Simulation summary

formula & theory & remark & relaxed-ion A/C of the interface [m²/F] & excess equivalent oxide thickness Δt$_{eq}$ with ions relaxed in the field [Å] \\
\hline
BaF$_{2}$(110)/RuO$_{2}$(100) junction & r2SCAN+rVV10 & an idealized interface; this method failed its lab check & -2.1 & -0.7 \\
CaZrO$_{3}$(010)/Fe(100) junction & r2SCAN+rVV10 & it rests on a soft mode; an idealized interface; this method failed its lab check & 0.1 & 0.0 \\
P41212 SiO2(100) on Im-3m Fe(110) & r2SCAN+rVV10 & an idealized interface; this method failed its lab check & -2.1 & -0.7 \\
cubic C(111)/NiSi$_{2}$(111) junction & r2SCAN+rVV10 & an idealized interface; this method failed its lab check & -2.9 & -1.0 \\
I-42m Zr3GeO8(103) on Pm-3m NiAl(110) & r2SCAN+rVV10 & an idealized interface; this method failed its lab check & 0.5 & 0.2 \\
Zr$_{3}$GeO$_{8}$(001)/cubic TaN(100) junction & r2SCAN+rVV10 & an idealized interface; this method failed its lab check & 0.0 & 0.0 \\
LaOF(101)/hexagonal Co(10$\bar{1}$0) junction & r2SCAN+rVV10 & an idealized interface; this method failed its lab check & -0.7 & -0.3 \\
LaYO$_{3}$(100)/RuAl(110) junction & r2SCAN+rVV10 & an idealized interface; this method failed its lab check & 0.2 & 0.1 \\
monoclinic ZrO$_{2}$(11$\bar{1}$)/Ta(100) junction & r2SCAN+rVV10 & an idealized interface; this method failed its lab check & -0.5 & -0.2 \\
HfO$_{2}$(011) [Pbca]/Mo$_{2}$N(101) junction, which rearranged & r2SCAN+rVV10 & an idealized interface; this method failed its lab check & 0.3 & 0.1 \\
cubic C(111)/WN(0001) junction & r2SCAN+rVV10 & an idealized interface; this method failed its lab check & -3.2 & -1.1 \\
BaZrO$_{3}$(110)/Ni(110) junction & r2SCAN+rVV10 & it rests on a soft mode; an idealized interface; this method failed its lab check & 0.1 & 0.0 \\
MgAl$_{2}$O$_{4}$(100)/Rh(100) junction & r2SCAN+rVV10 & an idealized interface; this method failed its lab check & 0.5 & 0.2 \\
rhombohedral Al$_{2}$O$_{3}$(0001)/Ru(0001) junction & r2SCAN+rVV10 & an idealized interface; this method failed its lab check & -1.2 & -0.4 \\
ferroelectric orthorhombic HfO$_{2}$(100)/rock-salt NbN(100) junction & r2SCAN+rVV10 & an idealized interface; this method failed its lab check & 0.6 & 0.2 \\
Pnma YAlO3(001) on Fm-3m Ir(110) & r2SCAN+rVV10 & an idealized interface; this method failed its lab check & -0.8 & -0.3 \\
orthorhombic SrZrO$_{3}$(010)/Rh(100) junction & r2SCAN+rVV10 & it rests on a soft mode; an idealized interface; this method failed its lab check & 0.3 & 0.1 \\
amorphous SiO2 on 3C-SiC(001), slab 1 of 3 & r2SCAN+rVV10 & an idealized interface; not checked against measurements & 5.1 & 1.7 \\
cubic HfO$_{2}$(110) (distorted by relaxation)/TiC(100) junction & r2SCAN+rVV10 & it rests on a soft mode; an idealized interface; this method failed its lab check & 2.8 & 1.0 \\
BaF$_{2}$(111)/Ni(111) junction & r2SCAN+rVV10 & an idealized interface; this method failed its lab check & -0.2 & -0.1 \\
cubic ZrO$_{2}$(110) (distorted by relaxation)/WC(11$\bar{2}$0) junction & r2SCAN+rVV10 & it rests on a soft mode; an idealized interface; this method failed its lab check & -0.3 & -0.1 \\
P63mc BeO(11-20) on P-6m2 WN(10-10) & r2SCAN+rVV10 & an idealized interface; this method failed its lab check & 7.4 & 2.6 \\
ZrSiO$_{4}$(110)/Nb(110) junction & r2SCAN+rVV10 & an idealized interface; this method failed its lab check & -0.3 & -0.1 \\
ScAlN$_{2}$(110)/Pt(110) junction & r2SCAN+rVV10 & an idealized interface; this method failed its lab check & -0.6 & -0.2 \\